Al2 Fe1 Hf3 Zr3 (P-62m, No. 189)
functional: r²SCAN
E$_f$: -0.27 eV atom⁻¹

SrZnIn6 (P4/mmm)
functional: r²SCAN
E$_f$: -0.25 eV atom⁻¹

Ta2FeIr9 (P4/mmm)
functional: r²SCAN
E$_f$: -0.53 eV atom⁻¹

Ge1 Mg23 Y6 (Fm-3m, No. 225)
functional: r²SCAN
E$_f$: -0.16 eV atom⁻¹

Hf1 Mg2 Pd9 (P4/mmm, No. 123)
functional: r²SCAN
E$_f$: -0.61 eV atom⁻¹

Co1 Si2 Tb1 (Cmcm, No. 63)
functional: r²SCAN
E$_f$: -0.76 eV atom⁻¹

C9H18N4O6 (P1)
functional: r2SCAN+rVV10
E$_f$: -0.53 eV atom⁻¹

Cu2CoF6 (C2/m)
functional: r2SCAN+U
E$_f$: -1.97 eV atom⁻¹

Ag6 Al1 Mg2 (P4$_2$/mnm, No. 136)
functional: r²SCAN
E$_f$: -0.13 eV atom⁻¹

C9H11NO6S (P-1)
functional: r2SCAN+rVV10
E$_f$: -0.53 eV atom⁻¹

C$_4$H$_{11}$AuBIN$_2$ (P-1, No. 2)
functional: r2SCAN+rVV10
E$_f$: -0.15 eV atom⁻¹

Cl2 Ge1 I1 Tl1 (Cm, No. 8)
functional: r2SCAN+rVV10
E$_f$: -0.85 eV atom⁻¹